DFT results

Sc3As2Se in #194, +3% uniaxial strain along [0001], other dimensions held by DFT (r2SCAN) -> electronic density of states near the Fermi level (within about 0.4 eV) 0.342 states/eV per atom, energy difference ΔE with respect to the unstrained lattice 8.940 meV atom⁻¹, uniaxial stress σ (positive in tension) 4.608 GPa